Calculated properties

amorphous InGaZnO4, O atom (neighbours Ga at 1.79 Å (which has 4 O), Ga at 1.80 Å (4 O); 2.88 Å from the defect) at an O vacancy holding one H (charge -1; as H on metal; the missing O was bonded to 1 In, 1 Ga and 1 Zn; nearest metals Zn at 2.0 Å, In at 2.1 Å, Ga at 2.2 Å, Ga at 2.6 Å and Ga at 2.9 Å) | LAK ΔSCF on r2SCAN geometries (remark: not checked against measurements; a learned potential made the glass; it may ionize in a larger cell; metals trap two of the electrons, and in HSE06 such forms are almost never as stable as charge +1; without the cell's charged background, about 0.2 eV higher per unit of positive charge) | EB(O 1s) − ⟨EB(O 1s, defect-free film)⟩: -0.44 eV